{"compound": "a single Bi adatom on Si(100)-(2×1), with one H on each dimer atom", "method": "r2SCAN+rVV10", "remark": "this method missed its lab check on barriers; it may desorb before it hops; the search for paths was incomplete; a lower route may have been missed", "minimum activation energy for surface diffusion by hopping [eV]": 1.843}